First-principles data

compound  space group  theory  G [GPa]  Young's modulus E [GPa]
Sc₂Mn₃Ru  P6₃/mmc, No. 194  DFT-r2SCAN  56  141
Cu₂ZrO₄  I4₁/a, No. 88  DFT-r2SCAN  82  219
ScF₃ (scandium trifluoride)  P3̄m1, No. 164  DFT-r2SCAN  49  128
Fe4Ir  I4/mmm  DFT-r2SCAN  91  237
Ti₆Mn₉Ga₂Si  P6₃22, No. 182  DFT-PBEsol  99  256
NiCu₇  Fm3̄m, No. 225  DFT-r2SCAN  63  168
Ag2CuAsS4  I-42m  r2SCAN+rVV10  19  52
Mn₂TiTe₄  C2/m, No. 12  DFT-r2SCAN  25  64